Ge<sub>3</sub>Si<sub>7</sub>C<sub>2</sub> (P3m1), neutral Ge on the Si site (Ge<sub>Si</sub>) (site 1 of 7), supercell of 36 atoms | HSE06 | density of electronic states g(E) within roughly 0.4 eV on either side of the Fermi level: 0.057 states/eV per atom
CoSnF<sub>6</sub> (R-3), Cu at the Co position (Cu<sub>Co</sub>), 1 out of 4 | PBEsol | total spin moment per cell: 10 μB | largest local spin magnetic moment μ<sub>spin</sub>: 2.698 μB
Nb<sub>5</sub>W<sub>3</sub> (Cmmm) | MACE-MPA-0 (machine-learned potential) | isotropic shear modulus μ (Hill approximation): 65.86 GPa | Hill Young's modulus E<sub>H</sub>: 181.2 GPa | highest Γ-point phonon frequency of the simulation cell: 248.3 cm^-1 | polycrystalline Poisson's ratio ν (Hill average): 0.376 | polycrystalline longitudinal sound velocity: 5.210 km s⁻¹ | speed of sound (shear waves, polycrystal): 2.325 km s⁻¹
ZrTiSe4 (C2/m) | HSE06+D3(BJ) | density of electronic states g(E) within roughly 0.4 eV on either side of the Fermi level: 0.054 states/eV per atom
Zr<sub>2</sub>Co<sub>3</sub>Si<sub>4</sub>(110) slab (Cmce), d<sub>slab</sub> = 4.8 Å | HSE12 (remark: doubtful: it includes the strain energy of another functional's geometry) | surface energy σ: 2.46 J/m²
Tl<sub>6</sub>SI<sub>4</sub> (P4/mnc), Te at the I position (Te<sub>I</sub>), 1 out of 16 | CAM-B3LYP | total spin moment per cell: 1 μB | largest local spin magnetic moment μ<sub>spin</sub>: 0.510 μB
TiGa(001) slab (I4<sub>1</sub>/amd), d<sub>slab</sub> = 19.2 Å | r²SCAN | density of electronic states g(E) within roughly 0.2 eV on either side of the Fermi level: 0.644 states/eV per atom
Nb<sub>3</sub>V<sub>2</sub>C<sub>2</sub>N<sub>3</sub> (P3m1), neutral vacancy on the C sublattice (v<sub>C</sub>) (next to 3 Nb and 3 V), supercell of 40 atoms | PBEsol | density of electronic states g(E) within roughly 0.4 eV on either side of the Fermi level: 0.481 states/eV per atom
BaMgGe (P2<sub>1</sub>3) | PBEsol | polycrystalline Poisson's ratio ν (Hill average): 0.287 | polycrystalline longitudinal sound velocity: 3.472 km s⁻¹ | speed of sound (shear waves, polycrystal): 1.896 km s⁻¹ | elastic Debye temperature θ<sub>D</sub>: 200.4 K
Ir<sub>4</sub>Ni<sub>2</sub>Pd<sub>3</sub> (Immm) | r2SCAN-L | density of electronic states g(E) within roughly 0.4 eV on either side of the Fermi level: 1.508 states/eV per atom
Sc<sub>8</sub>As<sub>3</sub>PTe<sub>3</sub> (R-3m), neutral vacancy on the Sc sublattice (V<sub>Sc</sub>) (5-fold site), 30-atom simulation cell, with respect to the elemental phases | r²SCAN | formation energy: 2.19 eV
CrMoPt<sub>6</sub> (P-6m2) | r²SCAN | elastic Debye temperature θ<sub>D</sub>: 294.7 K
LiRhS2 (P-3m1), (10-10) surface, 9.3 Å film | TASK | electron affinity χ: 5.03 eV
LaPtSb (P6<sub>3</sub>mc), neutral vacancy on the La sublattice (V<sub>La</sub>), supercell of 24 atoms | PBEsol | mean radial shift ⟨Δr⟩ of the defect's first neighbours (negative if inward): -0.040 Å | largest atomic shift in the host crystal: 0.176 Å
Ca<sub>3</sub>MgIn (Cmcm) | PET-OMAD-S (machine-learned potential) | ΔE<sub>f</sub>: -0.27 eV atom⁻¹
La<sub>5</sub>Ag<sub>2</sub>Zn (I4/mcm), neutral La on the Ag site (La<sub>Ag</sub>), 32-atom simulation cell, with respect to the elemental phases | PBEsol | formation energy: 0.72 eV